Simulation summary

crystal	space group	system	functional	result
AgCu2PS4	Pmn21	-	HSE06 hybrid DFT	theoretical VBM–CBM gap 2.43 eV
Sn3I4Br2	Fddd, No. 70	-	r2SCAN+rVV10	theoretical direct gap E_g^dir 2.24 eV
MgAl3SnN5	C2221	(101) surface	r2SCAN meta-GGA	surface energy 2.15 J m-2
Ir2PtIn2S2	C2/m, No. 12	-	HSE06 hybrid DFT	calculated density 11.34 g/cm^3; energy relative to the most stable decomposition products 32 meV/atom
Y2Ta3Ge4	P21/c	-	r2SCAN meta-GGA	G 93 GPa; modulus of elasticity 230 GPa
Ba3HfTi2N6	C2/m, No. 12	-	r2SCAN meta-GGA	magnetic moment per atom 0.00 μ_B/atom
Eu4ZrN4	C2/m	(001) surface	r2SCAN meta-GGA	surface energy 0.50 J m-2
CoGa2	P4/mmm, No. 123	(100) facet, slab: large	the study of adsorption in BEEF-vdW (on RPBE's structures)	BEEF-vdW ensemble uncertainty in the H adsorption energy 0.09 eV; BEEF-vdW ensemble uncertainty in the S adsorption energy 0.23 eV; σ_BEEF-vdW(ΔE_ads(H) − ΔE_ads(S)) 0.20 eV